Calculated properties

RPBE//r²SCAN+rVV10 gives the reaction Ga(CH3)3(g) → Ga(CH3)2* + CH3* (dissociative adsorption; Ga(CH3)2 goes to the As atom and CH3 to the Ga atom) at two bonded surface atoms (bare Ga and bare As) on clean GaAs(111)A-2×2 (1.66 nm² cell) (remark: not checked against measurements) an adsorption energy prior to reaction, negative for binding of 0.28 eV and a reaction energy ΔE, separated reactants → product of 0.02 eV.
ωB97M-V/SMD//B3LYP-D4 gives the aqueous-phase TS2 for Ga-O bond dissociation of the Ga silicate cluster Ga(OH)<sub>2</sub>(H<sub>2</sub>O)-OSi(OH)<sub>3</sub> by H<sub>3</sub>PO<sub>4</sub> (3 further explicit waters, etchant at 1 mol/L, a path on which the metal first binds the new group; at this point: H transfer) a Wiberg bond index (WBI) for the Ga-O bond to the departing group of 0.61, an intrinsic atomic orbital partial charge on the central gallium atom of 1.35 e and a leaving O atom charge (IAO) of -1.02 e.
ωB97M-V/C-PCM//B3LYP-D4 gives the aqueous oxidation of the Si-Sb bond of SiH2(OH)-SbH2 (a cluster model of antimony-doped silicon) by H2O2 with HF (3 further explicit waters, etchant at 1 mol/L, its parts already together, a second alternative to the lowest path found, multistep oxidation) (remark: this method missed its lab check) a Gibbs free energy of activation ΔG‡ at 25 °C for the greatest climb from the reactants or any previously reached minimum of 106.3 kJ/mol.
harmonic transition-state theory on rev-vdW-DF2 predicts that the reaction Ti(N(CH3)2)3(Cp)* → Ti(cyclo[CCHCHCHCH])(N(CH3)2)3* + H* on Si-terminated C54-TiSi2(111) precovered with 17.6 Ti per nm² (1.82 nm² cell) (remark: this method missed its lab check on clean surfaces' barriers; the program warned about an electronic state; may be too fast, as any rise to the separated fragments isn't counted) has a common logarithm of the reaction probability per molecule striking the surface from the gas at 300 °C of 0.0.
binary-encounter-Bethe (BEB) theory on Hartree-Fock orbitals with an ωB97M-V threshold gives gaseous Si(CH2SiMe3)F3 (name: trifluoro(trimethylsilylmethyl)silane) (remark: this method missed its lab check) a maximum total electron ionization cross section σ<sub>max</sub> of 18.5 Å².
HSE06 predicts that Ru<sub>In</sub> in cubic In<sub>2</sub>O<sub>3</sub> (In sublattice position coordinated by 6 O atoms, mean separation 2.18 Å, total spin magnetization 2 μB (charge state +1), 1 μB (charge state 0)) (remark: such energies were too low in their lab check) has an optical ionization energy (vertical) for electron detrapping from charge 0 of 0.86 eV.
r²SCAN predicts that an O atom (bonded to 3 Ga; 2.24 Å from the defect) at an O vacancy (charge +2; the missing O was bonded to 3 Ga; nearest metals Ga at 1.7 Å, Ga at 2.1 Å, Ga at 2.8 Å, Ga at 3.1 Å and Ga at 3.6 Å) in a-Ga<sub>2</sub>O<sub>3</sub> (remark: not checked against measurements; a learned potential made the glass; includes a lasting rearrangement of the glass; without the cell's charged background, about 0.2 eV higher per unit of positive charge; with the core hole its sign may differ) has an O 1s binding energy shift in the initial-state approximation, relative to the O mean in the pristine film of -0.19 eV and an initial-state chemical shift of the O 1s XPS binding energy from the same atom's defect-free value of 0.48 eV.
optB86b-vdW on r²SCAN geometries gives Ta solute in IrSi in Pnma (rich limits from the elemental reference phases or the onset of spontaneous vacancy formation, neglecting secondary compound phases) (remark: not checked against measurements) an activation energy for interstitial diffusion at equilibrium under Ir-rich conditions, referenced to the most stable site of 3.69 eV and an activation energy for interstitial diffusion at equilibrium under Si-rich conditions, referenced to the most stable site of 4.10 eV.
PBE0-D3(BJ)/SMD//B3LYP-D4 predicts that the aqueous reaction Si(CH3)2(OSiH3)(C(CH3)3) + HF → SiF(CH3)2(C(CH3)3) + SiH3(OH) (undissociated molecules at 1 mol/L in pure water, no explicit solvent) (remark: checked against only a few measurements; the continuum hydrates HF too weakly) has a Gibbs free energy of reaction at 25 °C of -34.2 kJ/mol.
HSE06 predicts that Os<sub>Ge</sub> in rutile GeO<sub>2</sub> (charge 0, spin 1, about D2h symmetry, nucleus: Ge with 6 O at 1.86 to 1.93 Å, 2.93 Å from the atom with the most spin, mean of 2 alike) has a C<sub>Q</sub>(⁷³Ge) of -25.0 MHz, a η of 0.75, an atomic spin population (Voronoi partitioning) of -0.002 electrons, a PAW-sphere s spin population of the atom of -0.002 electrons and an atomic p spin population ρ<sub>p</sub> (PAW sphere) of -0.001 electrons.
HSE06 predicts that the N<sub>O</sub>-N<sub>O</sub> associate in C-type Y<sub>2</sub>O<sub>3</sub> (charge +2, spin 1, about C2 symmetry, nucleus: Y with 4 O at 2.18 to 2.21 Å and 2 N at 2.36 Å, 2.36 Å from the atom with the most spin) (remark: the isotropic part lacks core polarization) has a ⁸⁹Y isotropic hyperfine coupling constant of 8.45 MHz and a ⁸⁹Y uniaxial hyperfine constant (A∥ − a<sub>iso</sub>)/2 of -3.28 MHz.
DD-PBE0 on HSE06 geometries predicts that Nb on Si's site in 4H-SiC in P63mc (4H polytype, charge 0, spin 1/2, on the quasi-cubic site of Si, about C1 symmetry, nucleus: Si with 4 C at 1.85 to 1.89 Å, 3.16 Å from the atom with the most spin) (remark: not fully relaxed; the isotropic part lacks core polarization) has an isotropic ²⁹Si hyperfine parameter A<sub>iso</sub> of -51.0 MHz and a ²⁹Si dipolar hyperfine coupling T (A∥ = a<sub>iso</sub> + 2T) of -2.37 MHz.
LC-ωPBE-D3(BJ)/SMD//B3LYP-D4 predicts that the cleavage of the In–N bond by H<sub>3</sub>PO<sub>4</sub> in water for the InCl<sub>2</sub>(H<sub>2</sub>O)-NHIn(OH)<sub>2</sub>(H<sub>2</sub>O) cluster model of InN (3 extra explicit H2O, [etchant] = 1 M, incoming ligand coordinates to the metal first) (remark: this method missed its lab check; the metal has fewer neighbors than in many solids, so may react far more easily than its film; the metal may hold too few waters; ωB97M-V's barriers on metals are below measured ones; forms with a further bridge, which can be much lower, were left out) has a Gibbs free energy of activation ΔG‡ at 25 °C for the greatest climb from the reactants or any previously reached minimum of 72.3 kJ/mol and a log10 of the pseudo-first-order Eyring rate constant per bond in s⁻¹ at 25 °C and 1 mol/L etchant of 0.1.
r²SCAN predicts that Ru in P6<sub>3</sub>/mmc (tensile loading in the [2-1-13] direction, uniaxial stress state) has an energy relative to the unstrained structure at 1% tensile strain of 2.1 meV per atom, an energy relative to the unstrained structure at 2.5% tensile strain of 12.9 meV per atom and an energy relative to the unstrained structure at 5% tensile strain of 48.1 meV per atom.
r²SCAN+rVV10 predicts that Si(OEt)4 adsorbed on fluorinated rutile TiO2(110), with 5.2 terminal F and 5.2 bridging F per nm² (coverage 0.87 per nm², intact) (remark: the surface is metastable, as it has a lower form; a bond of the surface opens) has a substrate deformation energy E<sub>def</sub>,sub of 1.65 eV, an adsorbate deformation energy of 0.55 eV, an adsorbate-surface interaction energy relative to the deformed fragments of -3.87 eV and an E<sub>ads</sub>,nl (nonlocal dispersion part of the adsorption energy) of -0.61 eV.
LAK on r²SCAN geometries predicts that an O atom (bonded to 2 In and 2 Zn; 3.87 Å from the defect) at an O vacancy (charge +2; the missing O was bonded to 2 In, 1 Ga and 1 Zn; nearest metals Zn at 2.0 Å, Ga at 2.5 Å, In at 2.6 Å, In at 2.7 Å and Ga at 2.8 Å) in amorphous In-Ga-Zn oxide (In:Ga:Zn = 2:1:2) (remark: such values missed their lab check; a learned potential made the glass) has a NQCC C_Q for ¹⁷O of -2.63 MHz.
ωB97M-V//r²SCAN+rVV10 predicts that the reaction SiH4(g) + NH2* → NH(SiH3)* + H2(g) (exchange with a surface group; the two bonds swap partners) at a surface Al atom on otherwise clean AlN(10-10) (a neighbouring N bears H, 1.23 nm² cell) (remark: not checked against measurements) has an adsorption energy prior to reaction, negative for binding of -0.61 eV.
r²SCAN+rVV10//rev-vdW-DF2 predicts that the reaction Ru(acac)2(CO)2* → Ru(CH3C(O)CHC(CH2)O)(acac)(CO)2* + H* on Al/Ru-terminated RuAl(110) (acac: acetylacetonate) (remark: this method puts whole depositions too far uphill; the slab's lower magnetic state isn't used) has a reaction energy E<sub>rxn</sub>, non-interacting separate adsorbates of -1.36 eV.
r²SCAN on HSE06 geometries gives Fe<sub>In</sub> in zinc-blende InP (charge -1, spin 2, about D2d symmetry, nucleus: P with 1 Fe at 2.43 Å and 3 In at 2.54 to 2.55 Å, 2.43 Å from the atom with the most spin, mean of 4 alike) an atomic spin population (Voronoi partitioning) of 0.049 electrons.
r²SCAN gives an O atom (bonded to 3 Ga at 1.88 to 1.96 Å) in amorphous InGaO_x (In/Ga = 1/2) (pristine structure from quench run 5) (remark: such values missed their lab check; a learned potential made the glass) a NQCC C_Q for ¹⁷O of 4.57 MHz and a quadrupole asymmetry parameter η of 0.46.
one-shot HSE06 on r²SCAN+rVV10 orbitals and geometries predicts that a vacuum-separated Hf<sub>0.5</sub>Zr<sub>0.5</sub>O<sub>2</sub> (010) slab containing 6 cation planes and constructed from the non-centrosymmetric orthorhombic structure (space group Pca2_1) (polar axis c, Hf and Zr in alternate planes, 2×1 cell, bare, doped with 1 Sr for Hf and 1 O vacancy per 53 Å² cell, dopants in the outermost cation layer) (remark: not checked against measurements; the k-mesh can miss a band edge) has an ionization energy of the surface near the dopants of 7.34 eV, an ionisation energy of the far face of 8.85 eV, an electron affinity of the surface near the dopants of 2.11 eV, a χ (surface far from the dopants) of 3.62 eV and a calculated band-gap energy (counting any surface states) of 5.2 eV.
r²SCAN+rVV10 predicts that a vacuum-separated HfO<sub>2</sub> (001) slab containing 3 cation planes and constructed from the non-centrosymmetric orthorhombic structure (space group Pca2_1) (polar axis along c, 2 H<sub>2</sub>O adsorbed on each surface and 1 H⁺ transferred from the positive to the negative surface per 26 Å² cell) (remark: not checked against measurements; the bare film is only metastable; sensitive to the arrangement of H) has an ionization potential change ΔI compared with the bare slab (bulk valence band top to vacuum level, both faces averaged) of -1.78 eV.
r²SCAN+rVV10 on rev-vdW-DF2 geometries predicts that an ordered monolayer of the phosphonic acid C12H27O3P (R-PO(OH)2 → RPO3H* + ½ H2, R = dodecyl) on clean Ta(110) (remark: not checked against measurements; a small difference, which magnifies errors) has an energy change per molecule added on taking the packing density from 3.72 to 4.35 per nm² (negative if energy is released) of -3.3 eV and an energy change per molecule added on taking the packing density from 4.35 to 5.21 per nm² (negative if energy is released) of -4.3 eV.
r²SCAN ΔSCF on r²SCAN+rVV10 geometries predicts that an N atom (bonded to 2 C and Si; one of 2 alike) of intact adsorbed SiH(NMe2)3 on dehydrated a-SiO<sub>2</sub> surface carrying free OH groups (1.4 per nm²) alongside strained, exposed Si atoms (surface coverage 0.69 nm⁻²) (remark: its lab check passed, but had no case like this; one small patch, and a learned potential made the glass; the surface is metastable, as it has a lower form; at best metastable, as a reacted form is lower) has a N 1s BE (vs. E<sub>vac</sub> of the adsorbate-free surface, one-point calibration to experiment) of 404.73 eV.
LC-ωPBE-D3(BJ)/SMD//B3LYP-D4 predicts that the aqueous cleavage of the Si-Si bond of SiF3-SiH2OH (a cluster model of silicon) by F⁻ (3 further explicit waters, etchant at 1 mol/L, associative path) (remark: this method missed its lab check; the change with temperature is unreliable) has a log10 of the pseudo-first-order Eyring rate constant per bond in s⁻¹ at 80 °C and 1 mol/L etchant of -2.2.
LAK on r²SCAN geometries predicts that an O atom (bonded to 2 In and 1 Ga; 3.64 Å from the defect) at interstitial H (charge -1; as H on metal; nearest metals Ga at 1.7 Å, In at 2.2 Å, In at 2.8 Å, Ga at 2.9 Å and Ga at 3.1 Å) in amorphous In-Ga oxide (In:Ga = 2:1) (remark: such values missed their lab check; a learned potential made the glass; the structure isn't a minimum in HSE06; usually not the lowest form at this charge) has a NQCC C_Q for ¹⁷O of 3.86 MHz.
GGA-PBEsol gives the Zn impurity on the (110) surface of Mo in Im-3m ((5 4 -1) vicinal slab, no reconstruction, steps ∥ [1-11], terraces 11.5 Å across, 1 Zn/8.1 Å of step, Zn-for-Mo substitution in the surface layer at mid-terrace) (remark: converged only to about 0.04 eV) a ΔΦ relative to the clean surface of 0.00 eV.
ωB97X-D3(BJ) predicts that the reactant complex of the gas-phase oxidative addition Ru(Me-amd)2(CO) + SiH2Cl2 → RuH(Me-amd)2(SiHCl2)(CO) (singlet; Me-amd: N,N'-dimethylacetamidinate) has a r(Si–H) of the scissile bond of 1.47 Å, a bond order (Mayer) of the Si–H bond broken on going from reactants to products of 0.94, a d(Ru–Si) for the bond formed by the reaction of 3.21 Å, a Ru-Si Mayer bond order (bond formed by the reaction) of 0.04, a d(Ru–H) for the bond formed by the reaction of 3.45 Å and a Ru-H Mayer bond order (bond formed by the reaction) of 0.00.
BEEF-vdW on rev-vdW-DF2 geometries predicts that an ordered monolayer of the phosphonic acid C12H27O3P (R-PO(OH)2 → RPO3H* + H*, R = dodecyl, H* on a surface anion) on bare m-ZrO<sub>2</sub>(001) surface (coverage 2.48 molecules nm⁻², 2 per surface cell) (remark: not checked against measurements; the surface may rebuild to a lower form; protons moved, so the layer isn't quite the equation's product; includes a rearrangement of the surface) has an energy of reaction per attached molecule starting from the unfunctionalised substrate and the gas (negative if downhill) of -3.31 eV.
HSE06 on r²SCAN geometries gives an O atom (bonded to 3 In and 1 Ga; 3.28 Å from the defect) at an O vacancy (charge +2; the missing O was bonded to 3 In and 1 Ga; nearest metals In at 2.4 Å, In at 2.4 Å, Ga at 2.5 Å, In at 2.6 Å and Ga at 3.1 Å) in amorphous InGaO_x (In/Ga = 1/1) (remark: such values missed their lab check; a learned potential made the glass; includes a lasting rearrangement of the glass) a NQCC C_Q for ¹⁷O of -3.39 MHz.
r²SCAN gives an O atom (bonded to 2 In and 2 Ga; 2.68 Å from the defect) at an O vacancy holding two H (charge +2; as one H on metal and a hydroxyl; the missing O was bonded to 2 In and 2 Ga; nearest metals Ga at 1.7 Å, In at 2.3 Å, In at 2.4 Å, Ga at 2.6 Å and In at 3.5 Å) in amorphous In-Ga-Zn oxide (In:Ga:Zn = 3:2:1) (remark: such values missed their lab check; a learned potential made the glass) a NQCC C_Q for ¹⁷O of 3.64 MHz and a quadrupole asymmetry parameter η of 0.75.
r²SCAN predicts that Fe<sub>C</sub> in WC in P-6m2 (rich limits from the elemental reference phases or the onset of spontaneous vacancy formation, neglecting secondary compound phases) (remark: not checked against measurements) has a defect formation energy of dissolved Fe, W-rich chemical potentials, bulk Fe reference of 6.34 eV and a defect formation energy of dissolved Fe, C-rich chemical potentials, bulk Fe reference of 6.80 eV.